[r2SCAN+rVV10] substrate-free Hf0.5Zr0.5O2 film with a thickness of 5 cation layers, cut parallel to the (111) plane of the polar Pca21 crystal, P ∥ c, alt. Hf/Zr planes, O swapped for 2 Cl on both sides, 1× per side per 45 Å² (remark: not checked against measurements; it may have no barrier to the lower form; only metastable; the k-mesh can miss a band edge): ionisation energy of the positively polarised face = 5.72 eV, E_vac − E_VBM at the negative polar surface = 7.93 eV, electron affinity of the positive polar surface = 3.14 eV, electron affinity of the negative polar surface = 5.35 eV, calculated bandgap energy (counting any surface states) = 2.58 eV
[r2SCAN+rVV10] substrate-free ZrO2 film with a thickness of 5 cation layers, cut parallel to the (111) plane of the polar Pca21 crystal, polarization along c, 1 OH⁻ adsorbed on the positive surface and 1 H⁺ on the negative surface per 46 Å² cell (remark: the same calculation in HSE06 missed its lab check; sensitive to the arrangement of H; the k-mesh can miss a band edge): ionisation energy I from bulk Ev at the surface with positive bound charge = 6.85 eV, ionization energy from the bulk VBM at the negative polar surface = 6.47 eV
[r2SCAN+rVV10] M-phase (P21/c) HfO2 (-111) film with 5 layers of metal ions and vacuum on both sides, 1 O removed per 44 Å² of each surface, with 2 F added in place of each (remark: not checked against measurements; the k-mesh can miss a band edge): mean ionization potential (IP) of the top and bottom surfaces = 7.45 eV, electron affinity E_vac − EC (avg. of both sides) = 2.75 eV, calculated bandgap energy (counting any surface states) = 4.70 eV